When Li2NbPO6 [R3, rhombohedral] is calculated with SevenNet-l3i5 (machine-learned potential), the lowest optical-branch frequency at the BZ center (negative for an imaginary mode) is 166.6 1/cm.